Calculated properties

PBEsol on HSE06 geometries gives Ge on Zr's site in monoclinic ZrO2 (P21/c) (charge -1, spin 1/2, about C1 symmetry, nucleus: Zr with 7 O at 2.04 to 2.28 Å, 3.65 Å from the atom with the most spin) (remark: this charge is never the stable one; the isotropic part lacks core polarization) a ⁹¹Zr anisotropic hyperfine coupling constant b (A∥ = a + 2b) of -1.55 MHz.